## Pd3Cd in P6_3/mmc
r2SCAN results
crystallographic density Dx: 11.26 g/cm^3
mean nearest-neighbour distance: 2.803 Å
cell length a: 5.635 Å
lattice parameter c: 4.629 Å
Cd-site bond length averaged over the 12 nearest neighbours: 2.827 Å

## Mn2Co4Pd in R3m
PBEsol results
crystallographic density Dx: 9.729 g/cm^3
mean nearest-neighbour distance: 2.433 Å
cell length a: 2.505 Å
lattice parameter c: 42.58 Å
Mn-site bond length averaged over the 12 nearest neighbours: 2.465 Å

## CI3F in Pnma
r2SCAN+D3(BJ) results
crystallographic density Dx: 4.271 g/cm^3
mean nearest-neighbour distance: 1.843 Å
cell length a: 8.850 Å
length of lattice vector b: 10.55 Å
lattice parameter c: 6.855 Å
mean radius of the first coordination shell around the iodine site: 2.172 Å

## SnSSe in Pm
r2SCAN+D3(BJ) results
crystallographic density Dx: 5.129 g/cm^3
mean nearest-neighbour distance: 2.621 Å
cell length a: 6.478 Å
length of lattice vector b: 3.744 Å
lattice parameter c: 12.47 Å
conventional-cell β: 100.3 degrees

## BaTaO3 in Pm-3m
r2SCAN results
crystallographic density Dx: 8.852 g/cm^3
mean nearest-neighbour distance: 2.217 Å
cell length a: 4.096 Å
Ba-site bond length averaged over the 12 nearest neighbours: 2.896 Å

## SnPt2S2Se4 in P3m1
r2SCAN+D3(BJ) results
crystallographic density Dx: 7.516 g/cm^3
mean nearest-neighbour distance: 2.526 Å
cell length a: 3.700 Å
lattice parameter c: 16.57 Å
Sn-site bond length averaged over the 6 nearest neighbours: 2.632 Å

## HfTiRhAg3 in P4mm
r2SCAN results
crystallographic density Dx: 10.59 g/cm^3
mean nearest-neighbour distance: 2.763 Å
cell length a: 3.408 Å
mean radius of the first coordination shell around the silver site: 2.923 Å

## vacancy-ordered double perovskite Cs2TeBr6 in Fm-3m, +1.5% uniaxial strain along [001]
HSE06 results
crystallographic density Dx: 4.088 g/cm^3
mean nearest-neighbour distance: 2.981 Å
distance from bromine to the closest atom in its first coordination shell: 2.703 Å
longest Br–neighbour distance in the first coordination sphere: 2.707 Å

## Cu4ReTe3Se in Cm
PBEsol results
crystallographic density Dx: 7.802 g/cm^3
mean nearest-neighbour distance: 2.434 Å
cell length a: 7.867 Å
length of lattice vector b: 7.985 Å
lattice parameter c: 7.213 Å
conventional-cell β: 122.0 degrees

## Rh3Co4Ag in Pmm2
r2SCAN results
crystallographic density Dx: 10.42 g/cm^3
mean nearest-neighbour distance: 2.541 Å
cell length a: 2.694 Å
length of lattice vector b: 4.283 Å
lattice parameter c: 9.010 Å
Ag-site bond length averaged over the 12 nearest neighbours: 2.699 Å

## Y2NbCu6 in P6/mmm
r2SCAN results
crystallographic density Dx: 7.541 g/cm^3
mean nearest-neighbour distance: 2.584 Å
cell length a: 7.441 Å
lattice parameter c: 2.994 Å
Nb-site bond length averaged over the 12 nearest neighbours: 2.852 Å

## Lu2NBi in P4/nmm
PBEsol results
crystallographic density Dx: 11.21 g/cm^3
mean nearest-neighbour distance: 2.422 Å
cell length a: 4.402 Å
lattice parameter c: 8.756 Å
mean radius of the first coordination shell around the lutetium site: 2.261 Å

## Rh2CuAl in P2/m
r2SCAN results
crystallographic density Dx: 9.278 g/cm^3
mean nearest-neighbour distance: 2.578 Å
cell length a: 4.352 Å
length of lattice vector b: 2.765 Å
lattice parameter c: 4.673 Å
conventional-cell β: 109.4 degrees

## In3AlP2Sb2 in C2
r2SCAN results
crystallographic density Dx: 4.891 g/cm^3
mean nearest-neighbour distance: 2.569 Å
cell length a: 12.23 Å
length of lattice vector b: 12.24 Å
lattice parameter c: 8.664 Å
conventional-cell β: 134.9 degrees

## Pb4Zn2Se3Te3 in Cm, at 1.5 GPa
PBEsol results
crystallographic density Dx: 7.785 g/cm^3
mean nearest-neighbour distance: 2.735 Å
Zn-site bond length averaged over the 6 nearest neighbours: 2.924 Å

## WV2C in Cmcm
r2SCAN results
crystallographic density Dx: 10.93 g/cm^3
mean nearest-neighbour distance: 2.209 Å
cell length a: 3.024 Å
length of lattice vector b: 8.665 Å
lattice parameter c: 6.903 Å
W-site bond length averaged over the 15 nearest neighbours: 2.720 Å